Computed values

Calculations on Lu2PdSi3 [Pmma, orthorhombic] with r2SCAN yield a mean Pd 3d5/2 core-level shift due to screening of 0.78 eV.